Simulation summary

a short-circuited NiAl/PbZr0.5Ti0.5O3/NiAl (001) heterostructure with Ni-terminated NiAl and with PbZr0.5Ti0.5O3 in the tetragonal P4mm phase (16 cation planes thick, ending in (Zr,Ti)O2 below and PbO above, ordered alloy, CsCl-type NiAl strained to fit the film, abrupt single-domain model, polarized toward the top interface, at the interface that the polarization points away from) was studied in r2SCAN+rVV10 (remark: not checked against measurements), where its O(film)–Ni(electrode) contacts per unit interface area equals 12.6 per nm², its minimum d(O–Ni) across the interface (film O, electrode Ni) equals 1.87 angstrom, its average O(film)–Ni(electrode) contact distance equals 1.87 angstrom, its Zr(film)–Ni(electrode) contacts per unit interface area equals 12.6 per nm², its minimum d(Zr–Ni) across the interface (film Zr, electrode Ni) equals 2.95 angstrom and its average Zr(film)–Ni(electrode) contact distance equals 2.98 angstrom.